| Formula | Case | Method | Remark | Cu 2p3/2 chemical shift referenced to the substrate's own Cu 2p3/2 line [eV] | Cu 2p3/2 XPS shift due to final-state effects, measured from the substrate's own peak [eV] |
|---|---|---|---|---|---|
| bare Cu2O(111) | surface Cu atom (bonded to O; 1.1 Å below the adsorbate-free surface's top heavy atom; one of 2 alike) beside reacted NF3 (split into NO (with O from the slab, with no bond to the surface) and 3 × F (on Cu)), coverage 0.81 per nm² | r²SCAN ΔSCF on r²SCAN+rVV10 geometries | its lab check passed, but had no case like this; another termination may be more stable; the surface is metastable, as it has a lower form; includes a rearrangement of the slab; other products may be lower; less sure, as electrons probably drifted into a level that the hole pulls down; less sure for a transition metal in a compound | -0.17 | -0.02 |